Task: estimate the r2SCAN meta-GGA result for rhombohedral Fe2Co3 (space group R-3m).
Answer: V/N 11.3 A^3/atom

Q: What does r2SCAN meta-GGA give for rhombohedral TiNbC2 (space group R-3m)?
A: The V/N is 10.7 A^3/atom.

Task: estimate the r2SCAN+rVV10 result for cubic La2MgTe4 (space group Fd-3m).
Answer: V/N 38.6 A^3/atom

Q: What does r2SCAN meta-GGA give for orthorhombic Ti4Cr2Sn2Ge3 (space group Ibam)?
A: The V/N is 16.7 A^3/atom.

Q: What does r2SCAN meta-GGA give for monoclinic LaTaCuSi (space group C2/m)?
A: The V/N is 19.7 A^3/atom.

Task: estimate the r2SCAN+rVV10 result for NiAu4S3 (space group P-1).
Answer: V/N 18.5 A^3/atom

Q: What does r2SCAN meta-GGA give for Li4Ba4ScB30 (space group P4/m)?
A: The V/N is 10.2 A^3/atom.

Q: What does r2SCAN meta-GGA give for orthorhombic Sc2TiPt3 (space group Immm)?
A: The V/N is 17.6 A^3/atom.

Q: What does r2SCAN+U+rVV10 give for monoclinic AuVCl6 (space group P21/c)?
A: The V/N is 25.1 A^3/atom.

Task: estimate the r2SCAN+U result for orthorhombic Fe2GaVO6 (space group Pna21).
Answer: V/N 10.6 A^3/atom

Task: estimate the r2SCAN meta-GGA result for TaSi (space group C2/c).
Answer: V/N 15.4 A^3/atom

Q: What does r2SCAN+rVV10 give for rhombohedral NbSiSe3 (space group R-3)?
A: The V/N is 23.1 A^3/atom.

Task: estimate the r2SCAN+rVV10 result for monoclinic GeTeS (space group Cc).
Answer: V/N 30.9 A^3/atom

Q: What does r2SCAN meta-GGA give for monoclinic Sc2WC2 (space group C2/c)?
A: The V/N is 14.0 A^3/atom.

Q: What does r2SCAN+U give for trigonal Ni10Re2O17 (space group P-3)?
A: The V/N is 11.5 A^3/atom.

Task: estimate the r2SCAN+rVV10 result for hexagonal NaGaSn (space group P63mc).
Answer: V/N 22.8 A^3/atom

Q: What does r2SCAN+rVV10 give for monoclinic ScSbS3 (space group P21/m)?
A: The V/N is 22.0 A^3/atom.

Q: What does r2SCAN meta-GGA give for tetragonal MnPd4H (space group P4/mmm)?
A: The V/N is 12.9 A^3/atom.

Q: What does r2SCAN meta-GGA give for cubic V3CoGaN (space group P213)?
A: The V/N is 11.2 A^3/atom.

Task: estimate the r2SCAN meta-GGA result for orthorhombic Ba2CuSe3 (space group Amm2).
Answer: V/N 29.4 A^3/atom

Q: What does r2SCAN meta-GGA give for hexagonal Y2Ti3B2 (space group P63/mmc)?
A: The V/N is 17.1 A^3/atom.

Q: What does r2SCAN meta-GGA give for triclinic BaMgWO5 (space group P-1)?
A: The V/N is 15.6 A^3/atom.

Q: What does r2SCAN meta-GGA give for orthorhombic BaPdAl2O5 (space group Cmcm)?
A: The V/N is 13.3 A^3/atom.

Task: estimate the r2SCAN+rVV10 result for hexagonal AlGeSe (space group P63mc).
Answer: V/N 24.1 A^3/atom